optB88-vdW//rev-vdW-DF2 gives Al(N(CH3)2)2I* decomposition to Al(N(CH3)2)I* and N(CH3)2* on the Al-terminated (110) surface of Al3Ta (remark: this method puts whole depositions too far uphill) a surface reaction energy ΔE, each adsorbate in its own cell of 0.36 eV.
r2SCAN+rVV10//rev-vdW-DF2 gives the reaction CH3F* → CH3* + F* on Si-terminated hexagonal MoSi2(10-11) (remark: not checked against measurements) a surface reaction energy ΔE, each adsorbate in its own cell of -2.40 eV.
r2SCAN+rVV10 gives the reaction O-[C2H6ClSi]* + Ru(EtCp)2 → O-Ru(EtCp)* + [C2H6ClSi]EtCp (Ru(EtCp)2 = bis(ethylcyclopentadienyl)ruthenium) at a full inhibitor layer of dichlorodimethylsilane (bound by SiMe2Cl2 + H* → SiC2H6Cl* + HCl; 2.8 per nm²), less one molecule per cell, on OH-terminated amorphous SiO2 (4.1 OH nm⁻²) (1.45 nm² supercell) (remark: not checked against measurements; one patch of a glass that a learned potential made; the slab has a lower form) an overall energy change of reaction from isolated reactants to isolated products of 3.16 eV.
rev-vdW-DF2 gives the reaction SiH2Cl2* → SiHCl2* + H* on Si-terminated CoSi2(111) precovered with 5.4 SiCl per nm² (1.12 nm² cell) (remark: not checked against measurements) a surface reaction energy ΔE, each adsorbate in its own cell of -0.30 eV.
RPBE//rev-vdW-DF2 predicts that *MoOF4 + *Zn → *MoOF3 + *ZnF on Mo(110) (remark: this method puts whole depositions too far uphill) has a surface reaction energy ΔE, each adsorbate in its own cell of -0.55 eV.
ωB97M-V//r2SCAN+rVV10 predicts that the etch step HBr(g) → Br (on 1 Hf) + H (on 1 O) (HBr splitting its H-Br bond, starting over Hf and O) on aminated monoclinic HfO2(001) surface carrying 3.8 μ-NH2 and 3.8 μ-OH groups per nm² (1.06 nm² surface cell) (remark: not checked against measurements; the surface is metastable, as it has a lower form) has an energy of reaction, separated reactants to product of -1.58 eV.
RPBE//rev-vdW-DF2 predicts that the reaction AlCpI* → Al(Cp)* + I* on Al-terminated γ-TiAl(110) (remark: this method puts whole depositions too far uphill) has a surface reaction energy ΔE, each adsorbate in its own cell of -0.08 eV.
optB88-vdW//rev-vdW-DF2 predicts that ring opening of adsorbed cyclo[CCCH2CH2CH(O)CH] to CCH2CH2CH(O)CHC* on W(110) (remark: not checked against measurements) has a surface reaction energy ΔE, each adsorbate in its own cell of -0.33 eV.
r2SCAN+rVV10//rev-vdW-DF2 predicts that the reaction Ti(N(CH3)2)2(NH3)* → Ti(HN(CH3)2)(N(CH3)2)(NH2)* on N/Ti-terminated TiN(100) (remark: this method puts whole depositions too far uphill) has a surface reaction energy ΔE, each adsorbate in its own cell of -0.06 eV.
r2SCAN+rVV10//rev-vdW-DF2 gives the splitting of surface-bound BCl into adsorbed boron and chlorine atoms on Cu(111) (remark: not checked against measurements) a surface reaction energy ΔE, each adsorbate in its own cell of 0.77 eV.
RPBE//rev-vdW-DF2 predicts that the decomposition of adsorbed RuO(Me-amd) to adsorbed Ru(Me-amd) and adsorbed O on ruthenium (10-15) (Me-amd: N,N'-dimethylacetamidinate) (remark: this method puts whole depositions too far uphill) has a surface reaction energy ΔE, each adsorbate in its own cell of -0.66 eV.
HSE06-D3(BJ)//r2SCAN+rVV10 predicts that the reaction Ru(acac)2(CO)2 → Ru(acac)2(CO)* + CO (Ru(acac)2(CO)2 = bis(acetylacetonato)dicarbonylruthenium) on Cu2O(100) with a bridging OH density of 5.6 nm⁻², as a model of the native oxide on Cu (1.43 nm² supercell) (remark: not checked against measurements) has a ΔE_rxn (separated reactants → adsorbed products) of -0.04 eV, an overall energy change of reaction from isolated reactants to isolated products of -0.18 eV and a product desorption energy of -0.14 eV.
HSE06-D3(BJ)//r2SCAN+rVV10 with a ωB97M-V cluster correction predicts that the etch step (*Si)3SiH + H(g) → (*Si)2SiH2 + *Si• (H• breaking the Si-Si back bond) on Si(111) with one H on each top Si atom (1.15 nm² surface cell) (remark: not checked against measurements) has an energy of reaction, separated reactants to product of -0.78 eV.
HSE06-D3(BJ)//r2SCAN+rVV10 gives the reaction Ru(dmbd)(CO)3 → Ru(dmbd)(CO)2* + CO (Ru(dmbd)(CO)3 = tricarbonyl(2,3-dimethylbutadiene)ruthenium) on a-MoO3 with 4.1 OH/nm² (Mo native oxide model) (1.46 nm² supercell) (remark: not checked against measurements; one patch of a glass that a learned potential made) a ΔE_rxn (separated reactants → adsorbed products) of 0.11 eV, an overall energy change of reaction from isolated reactants to isolated products of 0.17 eV and a product desorption energy of 0.06 eV.
RPBE//rev-vdW-DF2 predicts that MoOI4(a) → MoOI3(a) + I(a) on the Si-terminated (110) face of Mo3Si (remark: this method puts whole depositions too far uphill) has a surface reaction energy ΔE, each adsorbate in its own cell of -0.79 eV.
rev-vdW-DF2//r2SCAN+rVV10 gives the reaction Ru(tmm)(CO)3 → Ru(tmm)(CO)2* + CO (Ru(tmm)(CO)3 = tricarbonyl(trimethylenemethane)ruthenium) at a full inhibitor layer of aniline (bound by aniline + OH* → C6H6N* + H2O; 2.3 per nm²), less one molecule per cell, on hydroxylated m-ZrO2(-111) slab carrying 4.5 bridging OH per nm² (1.33 nm² supercell) (remark: not checked against measurements) a ΔE_rxn (separated reactants → adsorbed products) of 0.48 eV and an overall energy change of reaction from isolated reactants to isolated products of 0.33 eV.